MACE-MPA-0 (machine-learned potential) predicts that Bi$_4$MgRh$_2$ (R$\bar{3}$m) has a K$_0$ of 49 GPa. HSE06 predicts that a neutral Co-on-Ge antisite in Y2Co3Ge (P63/mmc) (36-atom cell) has a DOS within ~0.4 eV of E$_F$ of 0.339 states/eV per atom, a degree of spin polarisation around E$_F$ of -3.43 %, a net μ$_{spin}$ per cell of 26.24 μ_B and a highest spin magnetic moment among all atomic sites of 2.041 μ_B. BLYP gives the (110) surface of Sc3Au2Cu (P4/mmm) (11.7 Å film) a DOS within ~0.2 eV of E$_F$ of 0.821 states/eV per atom. BLYP predicts that the (110) surface of TaRuCoZn (F-43m) (12.7 Å film) (remark: doubtful: it includes the strain energy of another functional's geometry) has an E$_{surf}$ of 1.86 J m-2. PBEsol predicts that HfV3Ga2N2 (P3m1) has a DOS within ~0.4 eV of E$_F$ of 0.672 states/eV per atom. HSE12 predicts that the (11-20) surface of Ti4C3Bi (R-3m) (7.9 Å film) has an electron work function of 3.64 eV. r2SCAN predicts that Cd$_2$Pb$_8$SSe$_6$Te$_3$ (Pm) has a directional harmonic mean hole mass ⟨1/m$_h$*⟩⁻¹ of 0.224 m_0. PBEsol gives a neutral molybdenum vacancy (V$_{Mo}$) in MoN$_3$W$_2$ (P$\bar{6}$m2) (24-atom cell, from the pure elements) an E$_f$ of -0.82 eV.